Calculated properties

V5Ru6Zn (Cmmm), (010) surface, 6.3 Å film by SG4 (remark: doubtful: it includes the strain energy of another functional's geometry) -> γ_surf 3.1 J/m^2
TaMo2VS8 (P-6m2) by PBEsol+DMFT -> largest long-lived d-shell local moment in the paramagnetic state 0.565 Bohr magnetons, instantaneous d-shell moment (maximum over sites) 1.843 Bohr magnetons
VMnHf6N2 (Amm2) by SevenNet-0 (machine-learned potential) (remark: doubtful: the cell and its end members may not have kept one structure) -> enthalpy of mixing ΔH_mix from the Cmcm end members Hf3MnN and Hf3VN -0.949 meV/atom
ReMo2TaSe8 (Pmm2), Nb replacing Mo (site 2 of 2), 1 out of 4 by v2-sregTM -> DOS within ~0.4 eV of E_F 0.349 states/eV per atom, spin polarization near E_F 4.31 %, total spin magnetic moment of the cell 0.279 Bohr magnetons, maximum spin magnetic moment on a single atom 0.141 Bohr magnetons